trigonal cadmium zinc sulfide (CdZn₃S₄) (space group P3m1) was studied in PBEsol, where its formation energy equals -0.7 eV/atom. Within TPSS, orthorhombic Re₂Se₃Te (space group Pmn2₁) (remark: doubtful: it includes the strain energy of another functional's geometry) is found to have a formation energy of 0.0 eV/atom. Within PBEsol, orthorhombic PbCd₂SeTe₂ (space group Imm2) is found to have a formation energy of -0.3 eV/atom. orthorhombic yttrium scandium indium nitride (YScInN₃) (space group Imm2) was studied in optB88-vdW, where its formation energy equals -1.3 eV/atom.